Computed values

| Formula | Space group | Case | Theory | Remark | Result | experiment |
|---|---|---|---|---|---|---|
| La4In2O | I4/mmm | - | r2SCAN meta-GGA | - | shear modulus 27 GPa; Young's modulus 69 GPa | - |
| cubic Laves phase ZrW2 | - | (311) surface | r2SCAN meta-GGA | - | surface energy 3.1 J/m² | - |
| La2O2Te | P-3m1 | - | r2SCAN+rVV10 | - | net moment 0.0 μB per atom | - |
| Ag3VO4 | C2/c | temperature: 900, bands: hse06, doping: 19 | Boltzmann transport at a constant relaxation time (r2SCAN's bands fitted to HSE06's, with spin-orbit coupling) | - | Seebeck coefficient with 10¹⁹ electrons per cm³ at 900 K from the bands alone -501 μV/K; conductivity mass with 10¹⁹ electrons per cm³ at 900 K 1.41 mₑ; complexity factor with 10¹⁹ electrons per cm³ at 900 K 1.2; peak power factor with electrons at 900 K for 10 fs 28.0 μW/(cm K²); peak power factor with electrons at 900 K for 10 fs along the best axis 40.0 μW/(cm K²); ratio of the best axis's peak power factor with electrons at 900 K to the worst axis's at that doping 1.9 | - |
| BaSn3O4 | P-62c | - | r2SCANh | without LO-TO splitting | top optical phonon 643 cm⁻¹ | - |
| BaTaO3 | Pm-3m | - | r2SCAN meta-GGA | - | least plasma energy over polarisations 4.84 eV; ratio of the second-greatest to the greatest of the three principal plasma energies 1; share of sunlight that a flat surface absorbs 39 %; transmittance of daylight through a film 10 nm thick 85 %; plasmonic quality −ε1/ε2 at 633 nm 1.67; reflectance at 633 nm 58 % | - |
| trigonal GeSb4Te7 | - | - | optB86b-vdW | - | calculated band gap 0.1 eV | GeSb4Te7 (amorphous): optical gap 0.5 eV (film, optical transmission) |
| Hg4SeS3 | Pmn21 | (010) surface | r2SCAN+rVV10 | - | surface energy 0.3 J/m² | - |